Simulation summary

According to r2SCAN, tetragonal ZnPd₄La₂Si₃ in P4̄m2 has a reflectance (450 nm) of 42 %, a reflectance (550 nm) of 50 %, a reflectance (633 nm) of 52 % and a reflectance (650 nm) of 52 %.

At the r2SCAN level, tetragonal Pu₅Si₃ in I4/mcm shows a reflectance (450 nm) of 49 %, a reflectance (550 nm) of 50 %, a reflectance (633 nm) of 50 % and a reflectance (650 nm) of 50 %.